Computed values

| formula | symmetry | case | functional | remark | result |
|---|---|---|---|---|---|
| Zr5Si2As | Fmmm | neutral N interstitial, 32-atom cell, from the pure elements | PET-OMat-S (machine-learned potential) | - | defect formation energy -2.11 eV |
| MgTeMoO6 | P21212 | two-dimensional (2D) nanosheet, 2 layers | r2SCAN+rVV10 | - | electron affinity χ 4.86 eV |
| scandium aluminate perovskite | Pnma | rhodium substituting for scandium, 1 in 8 | hybrid DFT (HSE06) | - | substitutional energy 8.16 eV |
| CaTl2HgF6 | P1 | neutral thallium vacancy defect (6-fold site), 30-atom cell | DFT-LDA | - | net spin magnetization integrated over the cell 1 μB; largest local spin magnetic moment μ_spin 0.403 μB |
| Mo7Ag | C2/m | lithium substituting for silver, 1 in 4 | DFT (r2SCAN) | - | N(E) within ~0.4 eV of EF 0.668 states/eV per atom |
| Ru4NiSi5 | C2/m | (100)-oriented surface, 11.7 Å film | DFT (r2SCAN) | - | electron work function 4.88 eV |
| Zn7S5Te2 | Cm | neutral zinc vacancy defect (site 3 of 7), 28-atom cell, from the pure elements | DFT-LDA | doubtful: it includes the strain energy of another functional's geometry | defect formation energy 3.10 eV |
| LaTiSnO6 | I-4 | - | MACE-MPA-0 (machine-learned potential) | - | volume per atom 13.9 Å^3/atom |
| Ti2VSi2 | P4/mbm | (100) surface, 6.4 Å film | PBEsol+SOC | - | surface energy 2.86 J/m² |
| BaZn2AlGe | I4mm | neutral zinc vacancy defect, 25-atom cell | DFT (r2SCAN) | - | N(E) within ~0.4 eV of EF 0.324 states/eV per atom |
| ZrIr2In | I4/mmm | (100)-oriented surface, 6.4 Å film | DFT (PBEsol) | - | N(E) within ~0.2 eV of EF 0.850 states/eV per atom |
| In3Ga2P5 | C2 | (100) surface, 4.5 Å film | DFT (r2SCAN) | - | average nearest-neighbour interatomic distance 2.385 Å; film thickness t from the outermost nuclear positions 3.357 Å; minimum atomic pair distance r_min 2.209 Å |
| TiSn2TaS8 | P2/m | sheet, 2 layers | r2SCAN+D3(BJ)-ATM | doubtful | N(E) within ~0.2 eV of EF 0.170 states/eV per atom |
| Co2Pd2Ni5 | - | (100)-cut slab, about 10 Å thick (on the ordered crystal's own axes), with Mn for the outermost Co | PBEsol+DMFT | - | largest long-lived d-shell local moment in the paramagnetic state 4.147 μB; highest instantaneous on-site magnetic moment of the d electrons 4.208 μB |
| lanthanum lutetium oxide | P-6m2 | - | DFT (PBEsol) | - | c44 32.17 GPa; ν (Hill average) 0.341; longitudinal wave velocity of the polycrystalline aggregate 5.169 km/s; polycrystalline shear wave velocity 2.540 km/s; Debye temperature from elastic constants 314.7 K |
| yttrium chromite | Pnma | (001)-oriented surface, 10.4 Å film | PBEsol+U | not the ground state | largest local spin magnetic moment μ_spin 2.835 μB |
| BiAs3Se6 | P21/m | - | PET-MAD-S 1.6 (machine-learned potential) | - | G_VRH 7.12 GPa; VRH Young's modulus 18.78 GPa; ν (Hill average) 0.319; longitudinal wave velocity of the polycrystalline aggregate 2.206 km/s; polycrystalline shear wave velocity 1.138 km/s; Debye temperature from elastic constants 125.8 K |
| Mg4La2NiAu | Amm2 | neutral lanthanum self-interstitial, 32-atom cell | DFT (PBEsol) | - | N(E) within ~0.4 eV of EF 0.660 states/eV per atom |
| La2LuScO6 | P3m1 | - | sX-LDA | - | calculated bandgap 5.07 eV |
| MgRhGa | P31m | neutral gallium vacancy defect, 27-atom cell, from the pure elements | hybrid DFT (HSE06) | doubtful: it includes the strain energy of another functional's geometry | defect formation energy 1.81 eV |
| Hf4AuZnC2 | P-6m2 | (11-20)-oriented surface, 4.9 Å film | hybrid DFT (HSE06) | - | electron work function 3.43 eV |
| Rb3FeO3 | C2/m | Co substituting for Fe, 1 in 6 | r2SCAN+rVV10 | doubtful: it includes the strain energy of another functional's geometry | substitutional energy 1.14 eV |
| RuFeAl2 | Fm-3m | - | DFT (PBEsol) | - | minimum optical phonon frequency ω_min at the Γ point (imaginary modes negative) 215.5 cm⁻¹ |
| Co2NiSi3 | - | (11-20) film, about 8 Å thick ({110} on the underlying cubic axes) | hybrid DFT (HSE06) | - | calculated bandgap 0.00 eV |
| Cs2MgBr4 | I4/mmm | (100)-oriented surface, 8.0 Å film | r2SCAN+SOC | - | VBM depth below vacuum 5.53 eV |
| Sr2MgPd3Ge4 | P-4m2 | neutral Mg-on-Pd antisite (5-fold site), 30-atom cell, from the pure elements | DFT (r2SCAN) | - | defect formation energy 1.07 eV |
| rhombohedral neodymium oxyfluoride | - | - | HSEsol | - | largest local spin magnetic moment μ_spin 2.887 μB |
| Fe3Co | C2/m | zinc substituting for iron (site 2 of 3), 1 in 24 | SevenNet-l3i5 (machine-learned potential) | doubtful: it relaxed to a cell whose proportions differ from the given one's by over 8% | substitutional energy 0.02 eV |
| Mg8Pt2Ni | C2/m | (110)-oriented surface, 8.5 Å film | WC | - | N(E) within ~0.2 eV of EF 0.418 states/eV per atom |
| Ga3NAsSb | Imm2 | (010)-oriented surface, 9.8 Å film | DFT (PBEsol) | - | surface energy 0.34 J/m² |
| Cu2SiSe4 | I-42m | (101)-oriented surface, 14.2 Å film | r2SCAN+SOC | doubtful: it includes the strain energy of another functional's geometry | surface energy 0.31 J/m² |
| Ti2Sn2SSe7 | P1 | neutral tin vacancy defect (next to 6 Se), 36-atom cell | rVV10 | doubtful: the average over energy may be far from the value at the Fermi level itself, and can even change the other way | N(E) within ~0.4 eV of EF 0.305 states/eV per atom |